Simulation summary

Q: What does r2SCAN+rVV10 give for the band of the in-plane vibration of H bonded to three Ru (mixed with the up-and-down vibration of H bonded to three Ru; the higher in wavenumber of 2 such; one mode per cell) at the reacting site before the step SiH3* → SiH2* + H* (earlier: SiH4 dissociates at its bond to H) on bare Ru(0001) (1.0 nm² cell) (remark: such values missed their lab check in r2SCAN+rVV10; other bonds also changed, which the equation doesn't show)?
A: The wave number (harmonic) is 758 1/cm and the harmonic frequency with H replaced by D is 536 1/cm.

Task: estimate the rev-vdW-DF2 result for the band of the bend of OH bonded to Si (mixed with the Si-O stretch of OH bonded to Si; motion of the slab's own bonds; the lower in wavenumber of 2 such; 4 modes per cell) at the reacting site before the step Ge-O-H* + HfCl4 → Ge-O-HfCl3* + HCl (earlier: GeCl4 binds at O-H and loses Cl as HCl, then H2O replaces the grafted group's Cl with OH, releasing HCl (three times)) on (101)-oriented alpha-cristobalite SiO2 with 4.9 Q3 Si-OH surface sites per nm² (simulation cell of 1.6 nm²) (remark: such values missed their lab check in r2SCAN+rVV10).
Answer: intensity-weighted centroid of the harmonic frequencies 960 1/cm

Q: What does DFT-PBEsol give for the band of the C-C stretch of CH3 bonded to C (mixed with the C-C stretch of C bonded to three C and Ru; skeletal bend at Ru bonded to six C and O; the lower in wavenumber of 2 such; one mode per cell) at the reacting site after the step Ru(dmbd)(CO)3 → Ru(dmbd)(CO)2* + CO (dmbd = 2,3-dimethylbutadiene) on hydroxylated α-Al2O3(0001) slab bearing 15.3 bridging OH per square nanometer of surface (simulation cell of 1.4 nm²) (remark: such values missed their lab check in r2SCAN+rVV10; the product may have lower forms)?
A: The wave number (harmonic) is 725 1/cm.

Q: What does rev-vdW-DF2 give for the band of the symmetric N-C stretch of CH3 bonded to N (mixed with the rock of CH3 bonded to N; the higher in wavenumber of 2 such; 2 modes per cell) at the reacting site after the step N-H* + Hf(NMe2)4 → N-Hf(NMe2)3* + HNMe2 on amorphous Si3N4 surface terminated with 4.3 NH2 and 4.3 NH groups per nm² (simulation cell of 1.2 nm²) (remark: such values missed their lab check in r2SCAN+rVV10; one small patch, and a learned potential made the glass; the product may have lower forms)?
A: The intensity-weighted centroid of the harmonic frequencies is 947 1/cm.

Q: What does RPBE at r2SCAN's lattice give for the Si-Ca pair (Si_Ga–Ca_Ga) in wurtzite GaN in P6_3mc (charge 0, C1 symmetry, local vibrational mode: the 3rd highest of 9, mainly a stretch of N-Si) (remark: may lie within the host's longitudinal optical band)?
A: The wave number within the harmonic approximation is 762 1/cm.

Q: What does PBEsol at r2SCAN's lattice give for the Mg-C pair (Mg_Si–C_Si) in 4H-SiC (4H polytype, charge +1, Cs symmetry, local vibrational mode: the highest of 4, mainly a stretch of C-C) (remark: the ground state's spin is unsure)?
A: The wave number within the harmonic approximation is 1213 1/cm.

Task: estimate the r2SCAN+rVV10 result for a gain peak (mostly the Si-H stretch of SiH bonded to four Mo) in the infrared difference spectrum (after less before, reacting groups only, field normal to the surface, 20 cm-1 line width) of the step SiH2Cl* → SiH2* + Cl* (earlier: SiH2Cl2 dissociates at its bond to Cl) on Mo(110) (clean) (simulation cell of 1.1 nm²) (remark: such values missed their lab check in r2SCAN+rVV10; the product may have lower forms).
Answer: wave number (harmonic) 2178 1/cm

Q: What does RPBE at r2SCAN's lattice give for the H-O pair (H_i–O_As) in zinc-blende GaAs (charge 0, C3v symmetry, local vibrational mode: the highest of 4, mainly a stretch of Ga-H) (remark: the cell may be too small)?
A: The harmonic mode frequency ω (64-site supercell, Brillouin zone sampled at one point) is 1992 1/cm.

Task: estimate the r2SCAN+rVV10 result for a gain peak (mostly the antisymmetric C-H stretch of CH3 bonded to C; the higher in wavenumber of 2 such) in the infrared difference spectrum (after less before, reacting groups only, field normal to the surface, 20 cm-1 line width) of the step Si-H* + Ir(acac)3 → Si-Ir(acac)2* + Hacac on hydrogen-terminated silicon (100)-(2×1) with one hydrogen atom at each end of every dimer (simulation cell of 1.2 nm²) (remark: the product may have lower forms).
Answer: wave number (harmonic) 3132 1/cm

Q: What does DFT (r2SCAN) give for the Ti-B pair (Ti_Mg–B_Mg) in MgO in Fm-3m (charge +3, Cs symmetry, local vibrational mode: the 3rd highest of 4, mostly of atoms other than the defect's B) (remark: its lab check passed, but had no case like this)?
A: The wave number within the harmonic approximation is 863 1/cm and the harmonic local-mode frequency with boron-10 substituted for the defect's boron-11 atom is 865 1/cm.

Task: estimate the RPBE at r2SCAN's lattice result for the H-Ca pair (H_i–Ca_La) in rhombohedral LaAlO3 (charge 0, C1 symmetry, local vibrational mode: the 2nd highest of 3, a bend or wag of H across its bond to O).
Answer: wave number within the harmonic approximation 1071 1/cm

Task: estimate the DFT-PBEsol result for the band of the antisymmetric Mo-O stretch of O bonded to Ir and Mo (one mode per cell) at the reacting site before the step MoO2Cl* → MoO2* + Cl* (earlier: MoO2Cl2 dissociates at its bond to Cl) on Ir(111) (clean) (simulation cell of 1.0 nm²) (remark: such values missed their lab check in r2SCAN+rVV10).
Answer: wave number (harmonic) 771 1/cm